{"compound": "CaO2", "space_group": "Cmcm", "system": "+3% biaxial strain in the (001) plane", "method": "HSE06", "cell volume per atom [Å^3/atom]": 15.0}
{"compound": "ordered CoSi1.5Ge0.5", "space_group": "#224", "method": "PET-OMAD-S (machine-learned potential)", "Voigt–Reuss–Hill shear modulus [GPa]": 70.03, "Young's modulus (Voigt–Reuss–Hill average) [GPa]": 183.3, "ω_max(Γ) of the simulation cell [cm-1]": 359.0, "alloy formation enthalpy from the Fm-3m parent compounds CoSi2 and CoGe2 [meV/atom]": 26.89, "Poisson's ratio νH in the Hill approximation": 0.309, "polycrystalline P-wave velocity [km s⁻¹]": 6.560}
{"compound": "GaBNP", "space_group": "Pmc21", "method": "LDA", "theoretical smallest direct gap [eV]": 0.519}
{"compound": "L21 Ni2ZnGe", "method": "GGA-PBEsol", "λ": 0.671, "electron mean free path at 300 K [nm]": 5.498}
{"compound": "Na5InO4", "space_group": "#12", "method": "MACE-MPA-0 (machine-learned potential)", "compression modulus [GPa]": 44}
{"compound": "MnCo2Pd", "space_group": "P4mm", "system": "at 6 GPa", "method": "r²SCAN", "a [Å]": 2.742, "unit-cell parameter c [Å]": 6.587, "volumetric mass density [g/cc]": 9.360, "mean distance to the closest neighbouring atom [Å]": 2.464, "shortest Co–X distance (X in the first shell) [Å]": 2.347, "longest Co bond length in the first coordination shell [Å]": 2.963}
{"compound": "BeCd3Se2Te2", "space_group": "C2", "method": "GGA-PBEsol", "remark": "doubtful", "static dielectric constant ε0": 11.3}
{"compound": "Au4Te2SeS", "space_group": "#8", "method": "vdW-DF3-opt1", "remark": "doubtful: it includes the strain energy of another functional's geometry", "alloy formation enthalpy from the Cmc21 parent compounds Au2TeS and Au2TeSe [meV/atom]": 3.727}
{"compound": "CdHg2Zn2Se5", "space_group": "#119", "system": "+2% (001) biaxial strain, out-of-plane dimension fixed", "method": "HSE06", "theoretical E_gap [eV]": 0.87}
{"compound": "AlB2-type HfB2", "space_group": "P6/mmm", "measured": "band gap = 0 eV (a metal, no gap)", "method": "HSE12s+SOC", "theoretical E_gap [eV]": 0.00}
{"compound": "CdZnSeTe", "space_group": "#160", "method": "mBEEF", "E_f [eV per atom]": -0.54}
{"compound": "GaSeI", "space_group": "#11", "method": "PBEsol+D3(BJ)", "remark": "doubtful: it relaxed to a cell whose proportions differ from the given one's by over 8%", "cell volume per atom [Å^3/atom]": 28.3}
{"compound": "ordered Ga0.25Al0.75N", "space_group": "#215", "system": "+0.75% (001) biaxial strain", "method": "vdW-DF2", "cell volume per atom [Å^3/atom]": 11.4}
{"compound": "TiNbRh4Al2", "space_group": "#25", "method": "GAM", "theoretical E_gap [eV]": 0.00}
{"compound": "Y2TeSeF2", "space_group": "#12", "system": "+1% (010) biaxial strain", "method": "r²SCAN", "longest Y bond length in the first coordination shell [Å]": 3.023, "strain component in the direction normal to (010) [%]": -0.699}
{"compound": "beta-zirconium molybdate", "method": "r²SCAN", "lowest optical-branch frequency at the BZ center (negative for an imaginary mode) [cm-1]": 65.64, "ε∞ (isotropic average)": 4.555, "directionally averaged long-wavelength refractive index": 2.134}